formula  space group  theory  result
Li3V2O2(PO4)2  P-1  r2SCAN+U  CBM effective mass 2.90 m_e
LaGaC  C2/m  r2SCAN  bulk modulus K 76 GPa
Zr$_{2}$CrFe$_{3}$  P6$_{3}$/mmc  r2SCAN  atomic volume 15.0 Å^3/atom
Tl3Y2USe6  C2/m  r2SCAN+rVV10 shifted to the HSE06 gap  calculated absorption edge offset above E$_{g}$ 0.01 eV; direct absorption edge (α = 10 μm⁻¹) 1.74 eV; direct-transition absorption coefficient α(589 nm) 8.4 per μm; limiting efficiency of a 0.5-micrometre-thick solar cell based on the direct absorption spectrum 29.5 %
NaAlNpO5  C2/c  r2SCAN+U  E$_{form}$ -2.88 eV per atom
α-Bi$_{2}$Ti$_{4}$O$_{11}$  -  r2SCAN  mean Bader basin volume V$_{Bader}$ of Bi 19.0 Å³; mean Bader basin volume V$_{Bader}$ of Ti 6.9 Å³; mean Bader basin volume V$_{Bader}$ of O 13.0 Å³
La4Zn2Al  R-3m  r2SCAN  magnitude of C$_{Q}$(Al) 2.62 MHz; max. NQR freq. (Al) 0.786 MHz
NpAs$_{2}$  P4/nmm  r2SCAN  absorption cross section per unit volume of a small sphere in water from 400 to 700 nm 16 μm²/μm³; absorption cross section per unit volume of a small sphere in water from 700 to 1350 nm 5.7 μm²/μm³
Rb$_{2}$MnSc$_{2}$S$_{6}$  C2/m  r2SCAN  magnitude of C$_{Q}$(Mn) 4.10 MHz; max. NQR freq. (Mn) 1.13 MHz; zz component of the Sc electric-field-gradient tensor in its principal axis system 0.88 ×10²¹ V/m²; Sc-site field-gradient asymmetry parameter 0.16; magnitude of C$_{Q}$(Sc) 4.69 MHz; max. NQR freq. (Sc) 1.00 MHz
Rb2GaWF6  Fm-3m  r2SCAN+U  E$_{hull}$ 260 meV atom⁻¹; density 4.85 g/cm3
Rb2CeNpS4  P2/m  HSE06  calculated smallest direct gap 2.12 eV
In$_{2}$Sn$_{2}$Bi  P-3m1  r2SCAN+rVV10  In-5s N(E$_{F}$) per eV per In atom 0.15; In-5p N(E$_{F}$) per eV per In atom 0.30; Sn-5s N(E$_{F}$) per eV per Sn atom 0.081; Sn-5p N(E$_{F}$) per eV per Sn atom 0.45; Bi-6s N(E$_{F}$) per eV per Bi atom 0.024; Bi-6p N(E$_{F}$) per eV per Bi atom 0.53
CuHg$_{2}$InS$_{4}$  Pmn2$_{1}$  r2SCAN  5p orbital population per In atom (occupied states) 1.5; 3p orbital population per S atom (occupied states) 4.9; mean energy of the filled sulfur 3p states measured from the Fermi level -3.51 eV
Fr$_{2}$PtH$_{4}$  I4/mmm  HSE06  calculated smallest direct gap 3.47 eV; calculated band gap in the presence of spin-orbit coupling 2.95 eV; calculated E$_{g}$^dir (with SOC) 3.14 eV
TlNp$_{6}$O$_{18}$  P1  r2SCAN+U  nearest-neighbour bond length d(Np–O) 1.87 Å; nearest-neighbour bond length d(Tl–O) 2.72 Å
SrMg6Sn2  P4/mmm  r2SCAN  hyperbolic window width 0.00 eV; avg. Im ε$_{inter}$ for λ from 800 to 2500 nm 33